DFT results

- GaScN₂ (P1): PET-OMAD-S (machine-learned potential) enthalpy of mixing ΔH_mix from the F-43m end members GaN and ScN 52.46 meV per atom